According to r2SCAN ΔSCF on r2SCAN+rVV10 geometries, a surface Ga atom (bonded to 3 As, and to C of the adsorbate; 0.5 Å below the adsorbate-free surface's top heavy atom) beside intact adsorbed CO on clean GaAs(110) surface (adsorbed at an areal density of 0.74/nm²) (remark: its lab check passed, but had no case like this; its calibration, in a metal, may not carry over) has a core-level Ga 2p3/2 binding energy (from the vacuum level of the adsorbate-free surface, calibrated to one measured line) of 1122.13 eV.

According to PBEsol ΔSCF on r2SCAN+rVV10 geometries, a surface Ga atom (bonded to 4 N, and to Ga of the adsorbate; 1.1 Å below the adsorbate-free surface's top heavy atom) beside reacted GaMe3 (split into CH3Ga (on Ga and N) and 2 × CH3 (on Ga)) on clean GaN(10-10) surface (adsorbed at an areal density of 1.01/nm²) (remark: its lab check passed, but had no case like this; its calibration, in a metal, may not carry over; other products may be lower) has a core-level Ga 2p3/2 binding energy (from the vacuum level of the adsorbate-free surface, calibrated to one measured line) of 1121.62 eV.

According to r2SCAN ΔSCF on r2SCAN+rVV10 geometries, a surface Ga atom (bonded to 3 As, and to Cl of the adsorbate; 0.7 Å below the adsorbate-free surface's top heavy atom) beside intact adsorbed Cl2 on clean In0.5Ga0.5As(110) surface (adsorbed at an areal density of 0.69/nm²) (remark: its lab check passed, but had no case like this; the alloy is an ordered stand-in; its calibration, in a metal, may not carry over; at best metastable, as a reacted form is lower) has a core-level Ga 2p3/2 binding energy (from the vacuum level of the adsorbate-free surface, calibrated to one measured line) of 1122.05 eV.